Simulation summary

TaWV2Ge2 [No. 99]; optB88-vdW; formation energy -0.05 eV per atom
low-temperature orthorhombic NaCN [Pmmn]; HSE06; formation energy -0.23 eV per atom [experiment: NaCN (Fm-3m): formation enthalpy -89.79 kJ/mol (298 K)]
MgPbSn2S3Se [Pm]; PET-OMAD-S (machine-learned potential); formation energy -0.66 eV per atom
BeHg4S3Te2 [No. 160]; HSE06; formation energy -0.26 eV per atom
NbCo2Cu [No. 123]; RPA@r2SCAN; formation energy -0.01 eV per atom
Zn3HgSn8 [No. 221]; HSE06; formation energy 0.15 eV per atom
La2AgIn3 [No. 156]; AM05; formation energy -0.50 eV per atom
NbCuAg [No. 194]; RPA@r2SCAN; formation energy 0.14 eV per atom
Mg8In [No. 139]; PBEsol; formation energy -0.04 eV per atom
ScLa2Al2 [No. 65]; mBEEF (remark: doubtful: it relaxed to a cell whose proportions differ from the given one's by over 8%); formation energy -0.28 eV per atom
RuPdSi [No. 216]; SCAN; formation energy -0.50 eV per atom
ScCu2Sn3 [No. 191]; PBEsol; formation energy 0.10 eV per atom